Computed values

a-InGaZnO4 (low density, 5.24 g/cc), O atom (bonded to 2 Ga and 1 Zn; 3.43 Å from the defect) at an O vacancy (charge +2; the missing O was bonded to 1 In and 2 Zn; nearest metals Zn at 2.2 Å, In at 2.4 Å, Zn at 3.0 Å, Ga at 3.1 Å and Ga at 3.2 Å)
functional: LAK on r²SCAN geometries
remark: such values missed their lab check; a learned potential made the glass
¹⁷O quadrupole coupling constant (C_Q): 5.74 MHz